Calculated properties

1. α-Al2O3 (space group R-3c), Hg_Al, N↑ − N↓ equivalent to 1 μB at q = 0 and 0 μB at q = -1: HSE06 hybrid DFT (remark: the carrier changes its orbital on the way; from an extrapolated curve; such barriers missed their lab check, and real ones can be far lower) classical capture barrier from the configuration-coordinate curves (hole capture at charge -1) 0.13 eV
2. GaN, nearest-neighbor N_i–H_i pair, N↑ − N↓ equivalent to 0 μB at q = +2 and 1 μB at q = +1: HISS (remark: the pair isn't bound at some charges; such barriers missed their lab check, and real ones can be far lower) classical capture barrier from the configuration-coordinate curves (electron capture at charge +2) 1.39 eV, Marcus capture barrier (electron capture at charge +2) 1.56 eV, classical capture barrier from the configuration-coordinate curves (hole capture at charge +1) 0.17 eV, Marcus capture barrier (hole capture at charge +1) 0.17 eV
3. HfO2 (space group Pca2_1), Mg_Hf, N↑ − N↓ equivalent to 0 μB at q = 0 and 1 μB at q = -1: HISS (remark: one charge is never the lowest (negative U); the carrier changes its orbital on the way; one vibration describes it poorly; from an extrapolated curve; such barriers missed their lab check, and real ones can be far lower) classical capture barrier from the configuration-coordinate curves (electron capture at charge 0) 0.00 eV, Marcus capture barrier (electron capture at charge 0) 0.01 eV, Marcus capture barrier (hole capture at charge -1) 0.25 eV
4. 4H-SiC, nearest-neighbor H_i–Sc_Si pair, Si site with quasi-cubic stacking, spin magnetic moments of 1 μB in the -1 charge state and 0 μB in the -2 charge state, with the -1 state in a metastable atomic configuration: r2SCAN meta-GGA (remark: one charge is never the lowest (negative U); such barriers missed their lab check, and real ones can be far lower) classical capture barrier from the configuration-coordinate curves (electron capture at charge -1) 0.52 eV, Marcus capture barrier (electron capture at charge -1) 0.91 eV, Marcus capture barrier (hole capture at charge -2) 0.24 eV